Computed values

## gaseous FeCl(CO)3⁺, quintet, cation of: tricarbonylchloroiron
ωB97X-D3(BJ) results
net Hirshfeld charge on the Fe atom: 0.39 e
net Hirshfeld charge on the Cl atom: -0.14 e
lowest net charge of one carbonyl ligand from Hirshfeld population analysis: 0.23 e
most positive Hirshfeld charge on a single CO ligand: 0.26 e
Hirshfeld spin on Fe: 3.53
Hirshfeld spin on Cl: 0.30

## gaseous FeH(CO)3⁺, triplet, cation of: tricarbonylhydridoiron
ωB97X-D3(BJ) results
net Hirshfeld charge on the Fe atom: 0.34 e
net Hirshfeld charge on the H atom: -0.01 e
lowest net charge of one carbonyl ligand from Hirshfeld population analysis: 0.20 e
most positive Hirshfeld charge on a single CO ligand: 0.26 e
Hirshfeld spin on Fe: 2.10
Hirshfeld spin on H: -0.05

## gaseous Fe(O2CH)⁺, quintet, cation of: (formato)iron
ωB97X-D3(BJ) results
net Hirshfeld charge on the Fe atom: 1.01 e
Hirshfeld charge on the formato ligand: -0.01 e
Hirshfeld spin on Fe: 3.71
Hirshfeld spin population on the formato ligand: 0.29

## gaseous FeF2(CO)2⁺, sextet, cation of: dicarbonyldifluoroiron
ωB97X-D3(BJ) results
remark: a ground state's spin is unsure
net Hirshfeld charge on the Fe atom: 0.75 e
partial charge per F atom (Hirshfeld): -0.19 e
sum of the C and O Hirshfeld charges in each carbonyl ligand: 0.31 e
Hirshfeld spin on Fe: 4.15
Hirshfeld atomic spin population of each F: 0.34
sum of the C and O Hirshfeld spin populations in each carbonyl ligand: 0.08

## gaseous Fe(C4H6)(CO)2⁻, doublet, anion of: (butadiene)dicarbonyliron
ωB97X-D3(BJ) results
net Hirshfeld charge on the Fe atom: -0.03 e
Hirshfeld charge on the butadiene ligand: -0.48 e
lowest net charge of one carbonyl ligand from Hirshfeld population analysis: -0.25 e
most positive Hirshfeld charge on a single CO ligand: -0.24 e
Hirshfeld spin on Fe: 1.25
Hirshfeld spin population on the butadiene ligand: -0.04

## gaseous Fe(acac)2⁻, quartet, anion of: bis(acetylacetonato)iron
ωB97X-D3(BJ) results
net Hirshfeld charge on the Fe atom: 0.38 e
least positive Hirshfeld charge on one acetylacetonato ligand: -0.93 e
most positive Hirshfeld charge on one acetylacetonato ligand: -0.45 e
Hirshfeld spin on Fe: 3.52
lowest Hirshfeld spin population on one acetylacetonato ligand: -0.61
highest Hirshfeld spin population on one acetylacetonato ligand: 0.09

## gaseous FeI(CO)3⁻, triplet, anion of: tricarbonyliodoiron
ωB97X-D3(BJ) results
remark: a ground state's spin is unsure
net Hirshfeld charge on the Fe atom: -0.10 e
net Hirshfeld charge on the I atom: -0.43 e
sum of the C and O Hirshfeld charges in each carbonyl ligand: -0.16 e
Hirshfeld spin on Fe: 1.95
Hirshfeld spin on I: 0.12
sum of the C and O Hirshfeld spin populations in each carbonyl ligand: -0.03

## gaseous FeCl3, name: iron trichloride
ωB97X-D3(BJ) results
net Hirshfeld charge on the Fe atom: 0.52 e
partial charge per Cl atom (Hirshfeld): -0.17 e
Hirshfeld spin on Fe: 4.06
Hirshfeld atomic spin population of each Cl: 0.31

## gaseous FeF(CO)4, name: tetracarbonylfluoroiron
ωB97X-D3(BJ) results
net Hirshfeld charge on the Fe atom: 0.05 e
net Hirshfeld charge on the F atom: -0.33 e
lowest net charge of one carbonyl ligand from Hirshfeld population analysis: 0.01 e
most positive Hirshfeld charge on a single CO ligand: 0.11 e
Hirshfeld spin on Fe: 0.92
Hirshfeld spin on F: 0.04

## gaseous FeCl2(CO)4⁻, doublet, anion of: tetracarbonyldichloroiron
ωB97X-D3(BJ) results
net Hirshfeld charge on the Fe atom: -0.08 e
partial charge per Cl atom (Hirshfeld): -0.51 e
sum of the C and O Hirshfeld charges in each carbonyl ligand: 0.02 e
Hirshfeld spin on Fe: 0.99
Hirshfeld atomic spin population of each Cl: 0.08
sum of the C and O Hirshfeld spin populations in each carbonyl ligand: -0.03

## gaseous Fe(acac)⁺, quintet, cation of: (acetylacetonato)iron
ωB97X-D3(BJ) results
net Hirshfeld charge on the Fe atom: 0.84 e
sum of Hirshfeld atomic charges over the acetylacetonate ligand: 0.16 e
Hirshfeld spin on Fe: 3.66
Hirshfeld spin population on the acetylacetonato ligand: 0.34

## gaseous FeOBr, name: bromooxoiron
ωB97X-D3(BJ) results
net Hirshfeld charge on the Fe atom: 0.62 e
net Hirshfeld charge on the O atom: -0.36 e
net Hirshfeld charge on the Br atom: -0.26 e
Hirshfeld spin on Fe: 4.03
Hirshfeld spin on O: 0.87
Hirshfeld spin on Br: 0.10

## gaseous FeI(CO)⁻, triplet, anion of: carbonyliodoiron
ωB97X-D3(BJ) results
net Hirshfeld charge on the Fe atom: -0.13 e
net Hirshfeld charge on the I atom: -0.46 e
total Hirshfeld charge of the carbon monoxide ligand: -0.41 e
Hirshfeld spin on Fe: 2.48
Hirshfeld spin on I: 0.02
sum of Hirshfeld spin populations on C and O of the carbonyl ligand: -0.50

## gaseous Fe(dmbd), name: (2,3-dimethylbutadiene)iron
ωB97X-D3(BJ) results
net Hirshfeld charge on the Fe atom: 0.24 e
Hirshfeld charge on the 2,3-dimethylbutadiene ligand: -0.24 e
Hirshfeld spin on Fe: 3.75
Hirshfeld spin population on the 2,3-dimethylbutadiene ligand: 0.25